amorphous In-Ga-Zn oxide (In:Ga:Zn = 1:1:4), Zn atom (bonded to 5 O; 3.72 Å from the defect) at an O vacancy holding two H (charge 0; as two H on metals; the missing O was bonded to 2 Ga and 1 Zn; nearest metals Zn at 1.9 Å, Ga at 1.9 Å, Ga at 2.1 Å, Ga at 3.0 Å and Ga at 3.1 Å) / DFT-r2SCAN (remark: not checked against measurements; a learned potential made the glass; includes a lasting rearrangement of the glass; with the core hole its sign may differ) / initial-state Zn 1s binding-energy shift (relative to its element's mean in the defect-free film): -0.15 eV / initial-state Zn 1s binding-energy shift (relative to the same atom without the defect): -0.02 eV
amorphous InGaZnO4 of low density (5.24 g/cm³), Zn atom (bonded to 4 O; 3.24 Å from the defect) at an O vacancy holding one H (charge +1; as H on metal; the missing O was bonded to 1 In, 1 Ga and 1 Zn; nearest metals Ga at 1.5 Å, Zn at 2.4 Å, In at 3.3 Å, Zn at 3.4 Å and Zn at 3.4 Å) / DFT-r2SCAN (remark: not checked against measurements; a learned potential made the glass; without the cell's charged background, about 0.2 eV higher per unit of positive charge; with the core hole its sign may differ) / initial-state Zn 1s binding-energy shift (relative to its element's mean in the defect-free film): 0.05 eV / initial-state Zn 1s binding-energy shift (relative to the same atom without the defect): -0.12 eV
amorphous 1:1:2 indium-gallium-zinc oxide, Zn atom (bonded to 4 O; 2.34 Å from the defect) at interstitial H (charge -1; as a hydroxyl; nearest metals Zn at 2.3 Å, Zn at 2.3 Å, Ga at 2.5 Å, Ga at 2.8 Å and In at 3.0 Å) / DFT-r2SCAN (remark: not checked against measurements; a learned potential made the glass; metals trap two of the electrons, and in HSE06 such forms are almost never as stable as charge +1; without the cell's charged background, about 0.2 eV higher per unit of positive charge; with the core hole its sign may differ) / initial-state Zn 1s binding-energy shift (relative to its element's mean in the defect-free film): 0.43 eV / initial-state Zn 1s binding-energy shift (relative to the same atom without the defect): 0.52 eV
amorphous In-Ga-Zn oxide (In:Ga:Zn = 5:1:6), Zn atom (bonded to 4 O; 3.89 Å from the defect) at an O vacancy (charge 0; the missing O was bonded to 4 In; nearest metals In at 1.5 Å, In at 2.1 Å, In at 2.2 Å, In at 2.6 Å and Zn at 3.7 Å) / DFT-r2SCAN (remark: not checked against measurements; a learned potential made the glass; with the core hole its sign may differ) / initial-state Zn 1s binding-energy shift (relative to its element's mean in the defect-free film): 0.07 eV / initial-state Zn 1s binding-energy shift (relative to the same atom without the defect): 0.15 eV